Calculations on hafnium monosulfide in P63/mmc (on the lattice of TiS) with DFT-PBEsol (remark: without LO-TO splitting) yield a highest Γ-point phonon frequency of 459 cm⁻¹.
Calculations on MgAgSeSO6 in Cm with DFT-r2SCAN yield a mean separation ⟨d⟩ between selenium and its 3 closest neighbors of 1.701 Å and a mean separation ⟨d⟩ between sulfur and its 3 closest neighbors of 1.541 Å.
With rev-vdW-DF2, we obtain for Hf3TaN4 in P4/mmm (on the lattice of Hf3ZrN4) a calculated energy band gap of 0.00 eV.
With DFT (LDA), we obtain for barium iron tantalate in Fm-3m (remark: not the ground state) a maximum local spin moment of 3.883 Bohr magnetons.
With DFT-r2SCAN, we obtain for GeSi4C in Imm2 (on the lattice of SnSi4C) (remark: without LO-TO splitting) a highest Γ-point phonon frequency of 547 cm⁻¹.
With DFT-r2SCAN, we obtain for ordered BaS0.25Se0.75 in P4/mmm an elastic Debye temperature θD of 223.6 K.
Calculations on ZnTlInSnP4 in I-4 with DFT-r2SCAN yield an effective mass of electrons of 0.05 m₀.
With DFT-HSE06, we obtain for ordered GaP0.5As0.375Sb0.125 in P3m1 a calculated energy band gap of 0.43 eV.
Calculations on Nb3Rh in Pm-3n (+1.5% biaxial strain in the (001) plane) with DFT-r2SCAN yield a lowest zone-centre optic mode frequency (negative when imaginary) of 101.3 cm⁻¹.
Calculations on Mg3RhAg2 in P4/mmm with DFT-PBEsol yield an E_f of -0.32 eV atom⁻¹.
Calculations on 3R-silver aluminum oxide (+0.8% biaxial strain in the (10-10) plane) with r2SCAN+D4 yield a lowest zone-centre optic mode frequency (negative when imaginary) of 95.93 cm⁻¹, a mean high-frequency relative permittivity of 5.338 and an orientationally averaged refractive index in the long-wavelength limit of 2.310.
Calculations on ordered Hg0.5Zn0.5Te in I-42d (at 4.5 GPa) with DFT-HSE06 yield a calculated smallest valence-to-conduction band gap at the same k-point of 1.284 eV.
With PET-OMAD-S (machine-learned potential), we obtain for HfAuAl in F-43m a lowest zone-centre optic mode frequency (negative when imaginary) of 162.4 cm⁻¹.
Calculations on Ru2AuAl3 in Cmmm with DFT-r2SCAN yield a cell volume per atom of 13.9 Å3/atom.
With DFT-r2SCAN, we obtain for ordered Ta2.5Nb0.5Si2 in P4/m an E_f of -0.61 eV atom⁻¹.
Calculations on Ba2SrRuS6 in I4/m with optB86b-vdW yield a calculated energy band gap of 0.00 eV.
Calculations on ZrAg2In in P2/m with DFT-r2SCAN (remark: doubtful) yield a lowest zone-centre optic mode frequency (negative when imaginary) of 42.58 cm⁻¹.
With rVV10, we obtain for ordered Al0.5In0.5OCl in Pmm2 (remark: doubtful: the cell and its end members may not have kept one structure) a ΔH_mix relative to InOCl (Pmmn) and AlOCl (Pmmn) of 87.05 meV/atom.
Calculations on Sr3Sc2O5Te in P4/mmm with MACE-MPA-0 (machine-learned potential) yield an E_f of -3.03 eV atom⁻¹.
With DFT-PBEsol, we obtain for ordered Ge0.375Si0.625 in R3m (remark: without LO-TO splitting) a highest Γ-point phonon frequency of 487 cm⁻¹.
With PET-OMAD-S (machine-learned potential), we obtain for SnSiGe2 in Pm (+2% uniaxial strain along [010], other dimensions held) an E(ε) − E(0) of 3.202 meV/atom and an axial stress under uniaxial loading (tensile positive) of 2.006 GPa.
With PET-OMat-S (machine-learned potential), we obtain for BaHfP2 in R-3m (remark: without LO-TO splitting) a highest Γ-point phonon frequency of 313 cm⁻¹.
Calculations on La2Au in R-3m (on the lattice of La2Rh) with DFT-HSE06 yield a calculated energy band gap of 0.00 eV.
With DFT-HSE06, we obtain for ordered TiNiGe0.5Si0.5 in P4mm a calculated energy band gap of 0.00 eV.